crystal  space group  system  method  plasma energy of the free electrons [eV]
O₈SrTa₄  Pmm2, #25  -  r2SCAN, from the optical spectrum  2.07
Cu₂Li₃NaSn₂  P3m1, #156  -  r2SCAN, from the optical spectrum  4.89
CMg₈N₄NbO₇Ti₃  P3m1, #156  -  r2SCAN, from the optical spectrum  2.86
RbK3Mg2Sb2  P4mm  -  r2SCAN, from the optical spectrum  1.51
Mg6Ti2TaO5N4  P-3m1  -  r2SCAN, from the optical spectrum  3.36
GeLi₆S₂Sb  I4/mmm, #139  -  r2SCAN, from the optical spectrum  5.32
Ca4TlPb3  P4/mmm  -  r2SCAN, from the optical spectrum  6.22
Ca₄H₁₂MgNi₃  Im3̄m, #229  -  r2SCAN, from the optical spectrum  3.57
Pt₃S₄  Fmmm, #69  -  r2SCAN+rVV10, from the optical spectrum  1.68
Li₇MgTe₂  R3m, #160  -  r2SCAN+rVV10, from the optical spectrum  2.64
GaHf₃N₂  P6₃/mmc, #194  -  r2SCAN+rVV10, from the optical spectrum  3.20
IrRh₂  R3̄m, #166  wavelength: 633, thickness: 10  PBEsol, from the optical spectrum  8.09